LaAuIn in No. 189 by r2SCAN meta-GGA → density ρ 9.81 g/cm^3, ΔE vs. competing phases -44 meV/atom, atomisation energy per atom 4.12 eV per atom, density of states at the Fermi energy 0.44 per eV per atom
Ti2VC3 in No. 164 by r2SCAN meta-GGA → density ρ 5.22 g/cm^3, ΔE vs. competing phases 15 meV/atom, atomisation energy per atom 6.98 eV per atom, density of states at the Fermi energy 0.35 per eV per atom
AgCdGaTe3 in No. 8 by r2SCAN+rVV10 → density ρ 5.88 g/cm^3, ΔE vs. competing phases 22 meV/atom, atomisation energy per atom 2.86 eV per atom
Zr3SnC in No. 63 by r2SCAN meta-GGA → density ρ 7.06 g/cm^3, atomisation energy per atom 6.38 eV per atom, density of states at the Fermi energy 0.489 per eV per atom
Hg2UO4 in No. 14, without spin polarization by r2SCAN+rVV10 → density ρ 9.68 g/cm^3, atomisation energy per atom 4.71 eV per atom
Zr6In2N in Fm-3m by r2SCAN meta-GGA → density ρ 7.19 g/cm^3, ΔE vs. competing phases 79 meV/atom, atomisation energy per atom 5.49 eV per atom, density of states at the Fermi energy 0.92 per eV per atom
VGe in No. 198 by r2SCAN meta-GGA → density ρ 7.23 g/cm^3, ΔE vs. competing phases 75 meV/atom, atomisation energy per atom 4.54 eV per atom, density of states at the Fermi energy 0.46 per eV per atom
Hf3Si2 in No. 127 by DFT (PBEsol) → density ρ 11.19 g/cm^3, ΔE vs. competing phases -23 meV/atom, density of states at the Fermi energy 0.70 per eV per atom [observed: density = 10.92 g/cm³ (U3Si2 type)]